## hydroxyl-covered monoclinic HfO2(001) with a bridging OH density of 7.6 × 10¹⁴ cm⁻², N atom (bonded to 3 H, and to Hf of the surface; donating an H bond to O) of intact adsorbed NH3, coverage 0.95 per nm²
HSE06 ΔSCF on r2SCAN+rVV10 geometries results
remark: not checked against measurements
E_B(N 1s) − E_B(N 1s of N bonded to 3 H in gas-phase NH3): -0.21 eV

## the reaction MoI2* + H* → MoI* + HI* on Mo/Si-terminated tetragonal MoSi2(110)
r2SCAN+rVV10//rev-vdW-DF2 results
remark: the same calculation in rev-vdW-DF2 missed its lab check; a lower path, on which other bonds change too, may exist
transition-state energy relative to the separately adsorbed reactants: 2.12 eV

## bare (101) surface of anatase TiO2, reaction SiH3* → SiH2* + H* (further dissociation; following SiH3(NiPr2) → SiH3* + NiPr2*; the grafted Si is bonded to one O of the surface), 1.16 nm² cell
RPBE//r2SCAN+rVV10 results
remark: not checked against measurements
reaction barrier: 0.80 eV
activation energy for the back reaction: 0.02 eV

## short-circuited Ni/PbZr0.5Ti0.5O3/Ni heterostructure (tetragonal P4mm film, all layers (001)-oriented), 17 cation planes thick, ending in (Zr,Ti)O2, ordered alloy, fcc Ni strained to fit the film, abrupt single-domain model, planes counted from the interface that the polarization points away from
r2SCAN+rVV10 results
remark: not checked against measurements
average cation Bader charge in cation layer 1: 2.37 e
average cation Bader charge in cation layer 2: 1.41 e
average cation Bader charge in cation layer 3: 2.46 e
average cation Bader charge in cation layer 4: 1.41 e
average cation Bader charge in cation layer 5: 2.47 e
average cation Bader charge in cation layer 6: 1.40 e

## GaN, V_{Ga}–S_{N} center, net spin 3 μB at charge +1 and 2 μB at charge 0, in a metastable form at charge 0
r2SCAN results
remark: the spin is unsure; such barriers missed their lab check, and real ones can be far lower
E_b (Marcus), hole capture, q = 0: 0.03 eV

## a single Co adatom on two layers of pseudomorphic Pt on Ru(0001)
RPBE results
remark: not checked against measurements; the adatom is metastable, as it's lower once it enters or rearranges the surface; the added element's arrangement is assumed
lowest hopping diffusion barrier: 0.170 eV

## bare W(110), ordered monolayer of the carboxylic acid C13H23F3O2 (R-COOH → RCOO* + ½ H2, R = 12,12,12-trifluorododecyl), 3.54 molecules per nm², 1 per cell
rev-vdW-DF2 results
remark: this kind of calculation missed its lab check; such changes were mostly too negative; a carboxylate has bent over, and binds through its carbon too
ΔWF upon coating: -0.24 eV

## wurtzite AlN (P63mc), Sc on Al's site next to a vacancy of N, charge +2, spin 1/2, about Cs symmetry, nucleus: N with 4 Al at 1.82 to 1.91 Å, 4.71 Å from the atom with the most spin, mean of 2 alike
HSE06 results
isotropic hyperfine parameter A_iso of ¹⁴N: 3.89 MHz
axial part b of the ¹⁴N hyperfine interaction (A∥ = a_iso + 2b): 1.30 MHz
¹⁴N quadrupole coupling constant e²qQ/h: 0.29 MHz
quadrupole asymmetry parameter: 0.77
Voronoi spin population of the atom: 0.024 electrons
local s-channel spin population (PAW-sphere projection): 0.002 electrons

## HfZrO4 (Pc), N on O's site next to Si on Hf's site, polar orthorhombic phase, Hf and Zr in alternate (001) planes, charge 0, spin 1/2, on the O site with 2 Hf and 1 Zr at a mean 2.11 Å, about C1 symmetry, nucleus: Si with 4 O at 1.68 to 1.98 Å and 1 N at 1.83 Å, part of the defect, 1.83 Å from the atom with the most spin
DD-PBE0 on HSE06 geometries results
remark: this charge is never the stable one; the isotropic part lacks core polarization
isotropic hyperfine interaction with the ²⁹Si nucleus: 39.9 MHz
anisotropic HF interaction constant b for ²⁹Si (defined by A∥ = a + 2b): 0.83 MHz

## (La, Na) co-doped SrHfO3 perovskite (1 La and 1 Na on Sr sites per 8 f.u.), lowest arrangement found, stress-free, space group Pm
r2SCAN+rVV10 results
remark: not checked against measurements
avg. bond distance for Hf: 2.077 angstrom
minimum bond length around Hf: 2.047 angstrom
effective co-ordination number of hafnium: 6
maximum displacement d_max of Hf from its ideal site: 0.05 angstrom
maximum displacement d_max of O from its ideal site: 0.50 angstrom

## gaseous Hf(OMe)3, name: trimethoxohafnium
binary-encounter-Bethe (BEB) theory on G0W0 levels//ωB97X-D3(BJ) results
remark: not checked against measurements
maximum total ionisation cross section by electron impact: 20.0 Å²
electron energy at which the ionization cross section peaks: 77 eV

## polar orthorhombic HfO2 (space group Pca2_1) with 6.25% of the cations replaced by Al and 6.25% by Nb, (001) film at 0% biaxial strain, one quasi-random Hf28Al2Nb2O64 cell, uniform polarization reversal through the tetragonal structure
LDA results
remark: not checked against measurements; the tetragonal structure is distorted
barrier height for polarization switching: 55.5 meV per formula unit
total energy change on polarization reversal with the dopant configuration frozen: 3.1 meV per formula unit
spontaneous polarization P_s (half the switched charge along c): 53.0 μC/cm2

## Ga-Zn-O in the amorphous phase (Ga:Zn at. ratio 1:5), O atom (bonded to 4 Zn; 3.57 Å from the defect) at an O vacancy (charge +2; the missing O was bonded to 2 Ga and 1 Zn; nearest metals Ga at 2.1 Å, Zn at 2.6 Å, Zn at 3.0 Å, Ga at 3.3 Å and Zn at 3.4 Å)
r2SCAN results
remark: such values missed their lab check; a learned potential made the glass
C_Q(¹⁷O): -1.42 MHz
η (EFG): 0.22

## Ir (Fm-3m), randomly placed Ti atoms on Ir sites, 2.9 per 100 lattice sites
PBEsol results
volumetric mass density: 22.1 g/cc
volume change relative to the perfect crystal with the same number of lattice sites (uncertainty at least 0.5 percentage points): 0.1 %

## SiOₓ (amorphous, x = 1.75, cell formula Si40O70), one NH3 molecule
transition-state theory on rev-vdW-DF2 on r2SCAN+rVV10 geometries results
remark: not checked against measurements; the glass is a bond-switching model; uncertain by an order of magnitude or more; a real film may be far more permeable; in some cells a lower path may be missing
log₁₀[P/(mol m⁻¹ s⁻¹ Pa⁻¹)] for the dilute gas at 200 °C, 5-cell median: -22.6
log₁₀[P/(mol m⁻¹ s⁻¹ Pa⁻¹)] for the dilute gas at 400 °C, 5-cell median: -20.5
log₁₀[P/(mol m⁻¹ s⁻¹ Pa⁻¹)] for the dilute gas at 900 °C, 5-cell median: -18.3

## wurtzite AlN doped with 8.33% Fe on the cation sites, stress-free, one quasi-random Al44Fe4N48 cell, single domain
r2SCAN+rVV10 results
clamped-ion piezoelectric stress constant e33: -0.52 C/m²
relaxed-ion minus clamped-ion piezoelectric constant e33: 1.97 C/m²
C33 (clamped-ion): 462 GPa